According to r2SCAN meta-GGA, In at the coincidence interface of Cu(111) with C-terminated 3C-SiC(-1-1-1) (most stable site, one solute atom per 0.72 nm², matched at 13:9 surface cells, rotated by 13.9°, SiC strained by -1.4% and -1.4%) (remark: an idealized interface, with no sites tried inside the SiC) has a shortest In-C distance from the solute of 2.15 Å, a shortest In-Cu distance from the solute of 2.58 Å, a Bader charge of the In solute of 0.61 e, a Hirshfeld magnetic moment of the In solute of 0.00 μB and a Voronoi volume of the In solute of 12.7 Å³.